Simulation summary

compound	functional	remark	single-path rate of place exchange between adatom and surface atom at 25 °C [s⁻¹]	single-path rate of place exchange between adatom and surface atom at 100 °C [s⁻¹]	single-path rate of place exchange between adatom and surface atom at 250 °C [s⁻¹]	single-path rate of place exchange between adatom and surface atom at 400 °C [s⁻¹]
iron adatom on gold (100)	transition-state theory on PBEsol with r²SCAN+rVV10's prefactor	the same calculation in r2SCAN+rVV10 missed its lab check on barriers; the prefactor is assumed, and may be tenfold off	7.4e+07	7.1e+08	9.4e+09	4e+10
isolated Mo adatom on Ta(110) whose top layer contains Co at a fraction of 1/4	transition-state theory on r²SCAN+rVV10 with PBEsol's prefactor	not checked against measurements; the adatom is metastable, as it's lower once it enters or rearranges the surface; the slab's magnetism may be an artefact; the added element's arrangement is assumed; the prefactor is assumed, and may be tenfold off	2e+06	3.7e+07	1.1e+09	6.8e+09